Ta2Pd9Ag in P4/mmm by r2SCAN -> lightness (L*) 83, a* value -1, color parameter b* 2, CIELAB chroma C* 2
CoPtCuGa in No. 216 by r2SCAN -> lightness (L*) 81, a* value 3, color parameter b* 3, CIELAB chroma C* 4
Sr5Au5Zn2 in C2/m by r2SCAN -> lightness (L*) 78, a* value 3, color parameter b* 1, CIELAB chroma C* 3
Pd7SnGe2 in I4/mmm by r2SCAN -> lightness (L*) 81, a* value -2, color parameter b* 5, CIELAB chroma C* 6
CaRh6Se8 in No. 148 by r2SCAN -> lightness (L*) 74, a* value 1, color parameter b* 3, CIELAB chroma C* 3
Ti4Mo3Ir in No. 47 by r2SCAN -> lightness (L*) 80, a* value 0.00, color parameter b* 3, CIELAB chroma C* 3
BaAu2SbAs in No. 11 by r2SCAN+rVV10 -> lightness (L*) 71, a* value -2, color parameter b* 0.00, CIELAB chroma C* 2
NbSnBi in No. 70 by r2SCAN -> lightness (L*) 78, a* value 1, color parameter b* -1, CIELAB chroma C* 2
Y2FeCo3Si4 in No. 115 by r2SCAN -> lightness (L*) 70, a* value 6, color parameter b* 2, CIELAB chroma C* 6
SrCo2Al9 in No. 141 by r2SCAN -> lightness (L*) 80, a* value 1, color parameter b* 3, CIELAB chroma C* 3
La2CF in No. 166 by r2SCAN -> lightness (L*) 54, a* value -3, color parameter b* -2, CIELAB chroma C* 4
ThNiSi in No. 109 by r2SCAN -> lightness (L*) 77, a* value 0.00, color parameter b* 3, CIELAB chroma C* 3